Simulation summary

Calculations on Au1 O6 Sc1 Sr2 (Fm-3m, no. 225) with SevenNet-l3i5 (machine-learned potential) yield a bulk modulus of 131 GPa.
Calculations on CeSeF (P4/nmm) (on the lattice of CeSF) with PBEsol yield a mean distance to the nearest neighbour of 2.615 Å and a mean distance from the Se site to its 13 nearest neighbours of 3.119 Å.